Simulation summary

Task: estimate the r²SCAN result for a neutral Al-on-As antisite defect (next to 3 Al and 1 Ga) in GaAl₂PAs₂ (P3m1) (24-atom supercell, +1.5% in-plane biaxial strain, (0001)-oriented in the ordered crystal's frame).
Answer: calculated gap between filled and empty levels 0.000 eV